First-principles data

* Al2O3 layer on the (0001) surface of Al0.25Ga0.75N, Ga atom (bonded to 3 N at 1.87 to 1.88 Å; 2.4 Å from the defect's centre; 3.3 Å into the Al0.25Ga0.75N from the interface at the Ga face (0001) of Al0.25Ga0.75N) at an N vacancy (charge +3; 4.0 Å into the Al0.25Ga0.75N from the interface at the Ga face (0001) of Al0.25Ga0.75N) in a stack: DFT-HSE06 (remark: one small model of the interface; the glass has partly ordered) IAO-derived net atomic charge q(Ga) in the ground state 0.89 e